Simulation summary

tetragonal CdZnS<sub>2</sub> (cadmium zinc sulfide) (P-4m2), under uniaxial strain of -4.5% in the [100] direction | Stillinger-Weber (force field) | mean atomic volume 21.7 Å^3/atom
orthorhombic GeSi<sub>7</sub> (Amm2), under uniaxial strain of +1% in the [001] direction | GFN1-xTB (tight binding) | mean atomic volume 22.3 Å^3/atom
B2 MgSc (Pm-3m) | r²SCAN | mean atomic volume 23.3 Å^3/atom
CdHgS2 (Pmm2), -1% biaxial strain in the (100) plane | Stillinger-Weber (force field) | mean atomic volume 24.7 Å^3/atom